Computed values

Q: What does r2SCAN meta-GGA give for a Zn vacancy with added 2 H near the interface of amorphous Al2O3 on ZnO(11-20) (2.3 angstroms inside the ZnO from interface 1) (remark: one site in one model; not checked against measurements)?
A: The binding energy (positive if bound) relative to 2 separate atoms of interstitial H 5.5 Å into the ZnO (Fermi level at the VBM of ZnO) is 3.99 eV, the binding energy (positive if bound) relative to 2 separate atoms of interstitial H 5.5 Å into the ZnO (Fermi level at mid-gap of ZnO) is 4.80 eV and the binding energy (positive if bound) relative to 2 separate atoms of interstitial H 5.5 Å into the ZnO (Fermi level at the CBM of ZnO) is 4.80 eV.